Formula  Case  Functional  Shortest bond of Zr (at its best place at the wall) [Å]  Bader charge of Zr (at its best place at the wall) [e]  Shortest bond of Zr (in its preferred domain) [Å]  Bader charge of Zr (in its preferred domain) [e]
Zr_Al at the 180° (11-20) domain wall in wurtzite AlN  inversion domain boundary of armchair type, q = +1, areal defect density 1/(107 Å²)  r2SCAN+rVV10  2.01  2.32  2.04  2.31
Zr_Ga at the 180° (10-10) domain wall in wurtzite GaN  zigzag IDB* wall, defect charge q = +1, A_wall = 99 Å² per defect  r2SCAN+rVV10  2.04  2.32  2.05  2.31
Zr dopant on the Hf site at the 180° (100) domain wall in orthorhombic Pca2_1 HfO2  wall without tetragonal-mode reversal or polar-layer shift, one q = 0 defect per 51 Å² of wall, located at (0.5, 0, 0.5) in the non-polar parent cell  r2SCAN+rVV10  2.03  2.69  2.03  2.69